{"formula": "CdSrRbBr₅", "sg": "C2/c, No. 15", "xc": "r2SCAN+rVV10", "electron mass parallel to the b-axis [m_0]": 0.43, "me* at 3° from [101] [m_0]": 0.45, "me* at 2° from [101̄] [m_0]": 0.48}
{"formula": "Cu₃Mn₂Sb₄", "sg": "P6₃/mmc, No. 194", "xc": "r²SCAN", "ρλ along the worst axis [×10⁻¹⁶ Ω m²]": 24.3, "charge-current spin polarization Pj [%]": 46}